Calculated properties

monoclinic HfO2(001) hydroxylated to 7.6 bridged OH groups/nm², O atom (in C2H3O2; bonded to C; accepting 2 H bonds from O) of reacted acetic acid (split into C2H3O2 (on Hf) and H (on O)), at a coverage of 0.95/nm² by r²SCAN+rVV10 (remark: other products may be lower) => d_O-C 1.25 Å, minimum H···A hydrogen-bond distance with this atom as acceptor A and O as donor 1.59 Å, height above the topmost non-hydrogen atom of the adsorbate-free surface 2.0 Å
H-terminated Si(100)-(2×1) (one H per dimer atom), O atom (in C5H6F3O2; bonded to C, and to Si of the surface; accepting an H bond from O) of reacted trifluoroacetylacetone (enol) (turned into C5H6F3O2 (with H from the slab, on Si)), at a coverage of 0.85/nm² by r²SCAN+rVV10 (remark: other products may be lower) => d_O-C 1.43 Å, length of the O-Si bond to the substrate 1.68 Å, H···acceptor distance of the hydrogen bond accepted from O 1.84 Å, height above the topmost non-hydrogen atom of the adsorbate-free surface 1.5 Å
amorphous SiO2 after drying, with 1.4 free OH/nm² and exposed, strained Si centers, O atom (in C2F3O2; bonded to C) of reacted CF3COOH (split into C2F3O2 (on Si) and H (on O)), at a coverage of 0.69/nm² by r²SCAN+rVV10 (remark: one small patch, and a learned potential made the glass; the surface is metastable, as it has a lower form; other products may be lower) => d_O-C 1.20 Å, height above the topmost non-hydrogen atom of the adsorbate-free surface 0.4 Å
adsorbate-free Mo (110) facet, O atom (bonded to C and Hf) of intact adsorbed Hf(OMe)4, at a coverage of 0.89/nm² by r²SCAN+rVV10 => d_O-C 1.40 Å, d_O-Hf 1.92 Å, height above the topmost non-hydrogen atom of the adsorbate-free surface 4.0 Å